We ran rev-vdW-DF2 on α-Sb2O3 (+1% isotropic strain within the (001) plane) and found that its strain energy is 0.317 meV per atom and its average in-plane stress (σxx + σyy)/2 (tensile > 0) is 0.477 GPa.

We ran GGA-PBEsol on Al7Te10 in R32 (+1% biaxial strain in (10-10), no Poisson relaxation) and found that its strain energy is 0.929 meV per atom and its average in-plane stress (σxx + σyy)/2 (tensile > 0) is 0.506 GPa.

When Sn5Se2Te3 in R-3m (+2.4% strain along [0001], no Poisson relaxation) is calculated with GGA-PBEsol, the strain energy is 3.418 meV per atom and the longitudinal stress in uniaxial tension (+) or compression (−) is 1.555 GPa.

We ran GGA-PBE on zinc-blende AlAs (+2% isotropic strain within the (111) plane) and found that its strain energy is 8.520 meV per atom and its average in-plane stress (σxx + σyy)/2 (tensile > 0) is 2.826 GPa.

We ran GGA-PBEsol on Sc3In5N8 in Cmm2 (+1.5% biaxial strain in (010), no Poisson relaxation) (remark: doubtful) and found that its strain energy is 6.158 meV per atom.

We ran GGA-PBE on nantokite (CuCl) (+3% uniaxial deformation along [110]) and found that its strain energy is 1.731 meV per atom and its longitudinal stress in uniaxial tension (+) or compression (−) is 1.038 GPa.

We ran GFN1-xTB (tight binding) on AlGa5P6 in Cm (-1% biaxial strain in the (100) plane) and found that its strain energy is 2.160 meV per atom and its average in-plane stress (σxx + σyy)/2 (tensile > 0) is -1.575 GPa.

When LiMg6MnO8 in P4/mmm (+2% biaxial strain in the (100) plane) is calculated with PET-OMat-S (machine-learned potential), the strain energy is 6.106 meV per atom and the average in-plane stress (σxx + σyy)/2 (tensile > 0) is 4.789 GPa.